Simulation summary

r²SCAN gives intermetallic Li3CdGa (P2_1/m, No. 11) a real permittivity ε′ at 633 nm of -3.9 and an ε″(633 nm) of 16.